DFT results

ωB97M-V/SMD//B3LYP-D4 with no outer waters run on [Ga(C6H4O2)3]³⁻ trianion in the aqueous phase, octahedral, singlet, ligand bound by 6 phenolic O; ligand, in any protonation state: catecholate finished: highest occupied orbital eigenvalue εH = -6.966 eV, lowest unoccupied molecular orbital (LUMO) energy (state may be diffuse) = 0.976 eV, continuum solvation free energy ΔG_solv = -1438.6 kJ mol⁻¹, dipole moment (origin at the center of mass) = 0.16 D
ωB97M-V/SMD//B3LYP-D4 with no outer waters run on aqueous [Cr(C2H8NO)(OH)(H2O)4]³⁺, octahedral, quartet, ligand bound by 1 alcohol OH, protonated at amine N and coordinated alcohol O; ligand, in any protonation state: ethanolamine finished: highest occupied orbital eigenvalue εH = -10.709 eV, lowest unoccupied molecular orbital (LUMO) energy (state may be diffuse) = -0.069 eV, continuum solvation free energy ΔG_solv = -1784.1 kJ mol⁻¹, dipole moment (origin at the center of mass) = 5.24 D